In-O bond scission by aqueous OH⁻ in In(OH)2(H2O)-OSi(OH)3 (a model cluster for In silicate), 3 further explicit waters, etchant at 1 mol/L, hydrolysis; ωB97M-V/C-PCM//B3LYP-D4 (remark: this method missed its lab check; the metal has fewer neighbors than in many solids, so may react far more easily than its film; the metal may hold too few waters; ωB97M-V's barriers on metals are below measured ones; forms with a further bridge, which can be much lower, were left out); ΔG‡ at 25 °C (maximum rise in G from the reactants or any prior minimum) 25.2 kJ mol⁻¹; log10 of the pseudo-first-order Eyring rate constant per bond in s⁻¹ at 25 °C and 1 mol/L etchant 8.4
initially bare amorphous InGaZnO4 surface at hydrogen coverage of 3.4 atoms nm⁻², 1.16 nm² cell; r2SCAN+rVV10 (remark: a rebuilt layer, which a real surface needn't reach; one patch of a glass that a learned potential made); initial mean Bader charge of surface Ga later bonded to 1 added H 1.89 e; mean QTAIM (Bader) atomic charge of surface Ga in the modified surface, 1 added H attached 1.65 e; mean d(Ga–O) of intact back bonds, pre-modification, surface Ga receiving 1 added H 1.881 Å; average backbond length to O after the modification for surface Ga bound to 1 of the added H (intact backbonds only) 1.883 Å
hexafluorobutadiene adsorbed on bare β-Ga2O3(010), coverage 0.73 per nm², intact; ωB97M-V//r2SCAN+rVV10 (remark: not checked against measurements; the surface is metastable, as it has a lower form; at best metastable, as a reacted form is lower in r2SCAN+rVV10; a bond of the surface opens); adsorption energy (negative if bound) -3.11 eV
regular Si-O bond near the interface of SiO2 on the polar faces of 4H-SiC, 1.7 Å into the amorphous SiO2 from interface 1, the Si face, (0001), of 4H-SiC against SiO2, total charge 0, reaction: Si-O + H2 → Si-H + H-O; r2SCAN+rVV10 + transition-state theory with a kT/h prefactor (remark: one path at one site in one model; not checked against measurements); common logarithm of the forward rate coefficient in s⁻¹, with zero-point correction, at 125 °C -25.5; common logarithm of the forward rate coefficient in s⁻¹, with zero-point correction, at 400 °C -9.6; log10 kr (s⁻¹, ZPE-corrected, T = 125 °C) 0.4; log10 kr (s⁻¹, ZPE-corrected, T = 400 °C) 5.7
amorphous mixed oxide of indium, gallium and zinc in the atomic proportions 3:1:2, O atom (of a hydroxyl; neighbours Ga at 1.94 Å (which has 4 O), Zn at 2.25 Å (4 O), In at 2.27 Å (5 O); H at 0.974 Å; 0.97 Å from the defect) at interstitial H (charge -1; as a hydroxyl; nearest metals Ga at 2.5 Å, In at 2.8 Å, Zn at 2.8 Å, Zn at 3.2 Å and Ga at 3.3 Å); r2SCAN ΔSCF (remark: a learned potential made the glass; it may ionize in a larger cell; metals trap two of the electrons, and in HSE06 such forms are almost never as stable as charge +1; without the cell's charged background, about 0.2 eV higher per unit of positive charge); O 1s binding energy relative to the average for oxygen in the defect-free film 2.40 eV
Al3Pt2 (#164), Pt(Al) defect, site of multiplicity 1 and symmetry -3m.; RPBE + dilute-defect thermodynamics with r2SCAN vibrations (remark: not checked against measurements); log10 of the equilibrium defect concentration per lattice site at 400 °C in the stoichiometric crystal -18.3; log10 of the equilibrium defect site fraction (per lattice site) at 400 °C, 0.2 at.% Al excess -27.4; log10 of the equilibrium defect site fraction (per lattice site) at 400 °C, 0.2 at.% Pt excess -6.1
amorphous hydrogenated silicon carbonitride (a-SiCN:H) containing 39 at.% hydrogen (Si36N22C28H54 model), reaction Si-C + HF → Si-F + H-C of one molecule with one Si-C bond, at one 1.87 Å bond picked for a low transition state, with the attacked Si bonded to 4 C, and the leaving C to 1 H and 3 Si at angles of 85°, 104° and 123° to the bond, in the product; r2SCAN+rVV10 (remark: the glass is a bond-switching model); distance between the attacked Si and the leaving C 2.99 Å; Si–F distance (attacked atom to the molecule's F) 1.63 Å; distance d(F–H) between the molecule's F and the H being transferred 2.13 Å; C(leaving)–H(transferred) distance 1.09 Å
Ti(N(CH3)2)Cl2 adsorbed on Si/Ti-terminated C54-TiSi2(131) (axes a < b < c); rev-vdW-DF2; d_C–N of the adsorbed species 1.47 Å; r_max(Ti–Cl), adsorbate-internal bonds 2.41 Å
short-circuited Ru(0001)/Hf0.5Zr0.5O2(111)/Ru(0001) capacitor with a polar Pca2_1 film, 6 cation planes thick, ordered alloy, hcp Ru strained to fit the film, abrupt single-domain model, polarization counted from cubic fluorite, polarized from bottom to top, with one O vacancy just above cation plane 1 from the bottom (by its place in the cubic fluorite), on a site that is threefold in the bulk, one per 45 Å², neutral cell, planes counted from the interface that the polarization points away from; r2SCAN+rVV10 (remark: not checked against measurements); layer-resolved defect-induced band shift vs. EF (cation layer 1) -0.22 eV; layer-resolved defect-induced band shift vs. EF (cation layer 2) -0.12 eV; layer-resolved defect-induced band shift vs. EF (cation layer 3) -0.11 eV; layer-resolved defect-induced band shift vs. EF (cation layer 4) -0.07 eV; layer-resolved defect-induced band shift vs. EF (cation layer 5) -0.04 eV; layer-resolved defect-induced band shift vs. EF (cation layer 6) -0.01 eV
gas-phase dissociative electron attachment e⁻ + SiH3(nBu) → SiH2(nBu) + H⁻; B2GP-PLYP-D3(BJ)//ωB97X-D3(BJ) (remark: not checked against measurements); 0 K thermochemical threshold energy 3.35 eV
gas-phase reaction SiCl3OCH(CH3)2 → SiCl3OC(CH3)2 + H; r2SCAN-D4//PBE0-D3(BJ) (remark: not checked against measurements); reaction enthalpy at 298 K 375.5 kJ mol⁻¹
the gas-phase dissociative ionization e⁻ + TeI2 → TeI⁺ + I + 2 e⁻; ωB97M-V//ωB97X-D3(BJ) (remark: not checked against measurements); 0 K thermochemical threshold energy 9.87 eV
isolated Al⁰–Ca⁰ atom pair, lowest electronic state found, head-on collision, by centre-of-mass energy; scalar-relativistic Hartree-Fock (remark: not checked against measurements); classical turning point at 1000 eV 0.4266 Å; classical turning point at 3000 eV 0.2644 Å
hydrolysis of the Si–Br bond of SiH3-Br in water, 3 further explicit waters, in pure water, associative path; LC-ωPBE-D3(BJ)/SMD//B3LYP-D4 (remark: this method missed its lab check; rough, as its top isn't a saddle); ΔG‡ at 25 °C (maximum rise in G from the reactants or any prior minimum) 20.0 kJ mol⁻¹; decadic logarithm of the Eyring–Polanyi rate per bond in s⁻¹ at 25 °C in neat water 9.3
amorphous In-Ga-Zn oxide (In:Ga:Zn = 1:3:2), O atom (bonded to 1 In and 2 Ga; 3.93 Å from the defect) at interstitial H (charge -1; as a hydroxyl; nearest metals Zn at 2.4 Å, In at 2.7 Å, In at 2.8 Å, Ga at 2.8 Å and Ga at 3.0 Å); LAK on r2SCAN geometries (remark: such values missed their lab check; a learned potential made the glass; it may ionize in a larger cell; metals trap two of the electrons, and in HSE06 such forms are almost never as stable as charge +1); ¹⁷O quadrupolar coupling constant C_Q 4.00 MHz
gaseous TeH(iPr), name: hydrido(isopropyl)tellurium; ωB97M-V//ωB97X-D3(BJ); proportion of Te 5p character in the extra electron's orbital at the fragmented anion geometry 96 %; RMS radius of the excess-electron orbital in the fragmented anion 1.8 Å